First-principles data

Formula & Symmetry & Functional & Result \\
\hline
BaInMoF$_6$ & P-3, No. 147 & r2SCAN+U & electron eff. mass (ab plane) 3.0 m_e; electron effective mass m$_e$* along the c direction 0.32 m_e \\
KInBr3 & P-3 & r2SCAN+rVV10 & electron eff. mass (ab plane) 1.3 m_e; electron effective mass m$_e$* along the c direction 0.56 m_e \\
Sr$_2$AuP & P2$_1$/m, No. 11 & r2SCAN+rVV10 & electron effective mass in a direction tilted 5 degrees from the perpendicular to the ab plane 0.15 m_e; m$_e$* along b 1.1 m_e; m$_e$* (5° from [100]) 1.7 m_e \\
CdCoPu$_2$O$_8$ & Cmmm, No. 65 & r2SCAN+U & electron effective mass m$_e$* along the c direction 1.2 m_e; m$_e$* along b 16 m_e \\
Ga2I3 & P21/c & r2SCAN+rVV10 & m$_e$* at 26° from the (100) plane normal 2.2 m_e; m$_e$* along b 2.5 m_e; effective electron mass at 6° to the [10−1] direction 2.8 m_e \\
C$_{20}$H$_{14}$F$_2$ & P2$_1$/c, No. 14 & r2SCAN+rVV10 & m$_e$* along b 2.5 m_e; electron effective mass in a direction tilted 5 degrees from the c axis 3.8 m_e; m$_e$* at 5° from the (100) plane normal 8.8 m_e \\
Cs$_8$HBr$_4$Cl$_3$ & R-3m, No. 166 & r2SCAN+rVV10 & electron eff. mass (ab plane) 0.58 m_e; electron effective mass m$_e$* along the c direction 0.57 m_e \\
KTl2GaCl6 & P-3m1 & r2SCAN+rVV10 & electron eff. mass (ab plane) 0.61 m_e; electron effective mass m$_e$* along the c direction 1.7 m_e \\
Cu$_2$InAlSe$_4$ & I-42m, No. 121 & DFT (r2SCAN) & electron eff. mass (ab plane) 0.11 m_e; electron effective mass m$_e$* along the c direction 0.12 m_e \\
KCe$_2$Br$_6$ & C2/m, No. 12 & r2SCAN+U & m$_e$* along b 4.9 m_e; m$_e$*[100] 13 m_e \\
BiAsO4 & Cmcm & DFT (r2SCAN) & m$_e$* along b 0.54 m_e; m$_e$*[100] 0.62 m_e; electron effective mass m$_e$* along the c direction 3.2 m_e \\
BaLaCuTe3 & Cmcm & r2SCAN+rVV10 & m$_e$*[100] 0.34 m_e; m$_e$* along b 0.81 m_e; electron effective mass m$_e$* along the c direction 0.86 m_e \\